Computed values

compound & symmetry & functional & result \\
\hline
BaSnBr₃F & P2₁/m & r2SCAN+rVV10 & volume 32 Å³/atom \\
Mn2In2O7 & Fd-3m & r2SCAN+U & holes' least distance to the next band, among the states near their edge 0.00 eV; hole mass in the lightest direction 4.28 mₑ; hole mass in the heaviest direction 4.28 mₑ; holes' distance to the next band at their edge 0.00 eV; distance from the electrons' edge to the other spin's 0.37 eV; distance from the holes' edge to the other spin's 0.00 eV \\
Hf-Ta-Pt compound HfTaPt₆ & Pmm2 & PBE & density 19.58 g/cm³; energy above competing phases 43 meV/atom; cohesive energy 6.82 eV/atom; states at Fermi level 0.54 per eV per atom \\
Lu₂SnI₂ (lutetium tin iodide) & P3̄m1 & r2SCAN+rVV10 & volume 33 Å³/atom \\